SiO2 (amorphous, OH surface density 4.1/nm²), etch step (*O)SiF3 + H2(g) → *OH + SiHF3(g) (H2 breaking the last Si-O back bond; once the site has reacted with 2 HF), at the silicon atom originally bound to fluorine at 1.56, 1.57 and 1.57 Å and to oxygen at 1.60 Å, with the 1.60 Å bond being cleaved, 1.45 nm² slab model | RPBE//r²SCAN+rVV10 (remark: not checked against measurements; a better way to the gas may need less; one patch of a glass that a learned potential made; one site of one small amorphous model; the surface is metastable, as it has a lower form) | desorption energy E_des of the volatile product 0.01 eV
(111)-oriented silicon in which every top surface atom carries one H atom, etch step (*Si)3Si• + ClF3(g) → (*Si)3SiF + ClF2(g) (the dangling bond taking F from ClF3), in-plane cell area of 1.15 nm² | HSE06-D3(BJ)//r²SCAN+rVV10 (remark: not checked against measurements; includes a rearrangement after desorption; other bonds change too) | desorption energy E_des of the volatile product -0.36 eV